Simulation summary

Compound  Symmetry  Functional  Result
TbRhSb  P6$_3$mc  DFT-r2SCAN  bulk modulus K 110 GPa
NiMn$_2$OsO$_6$  P1  r²SCAN+U  E$_f$ -1.58 eV per atom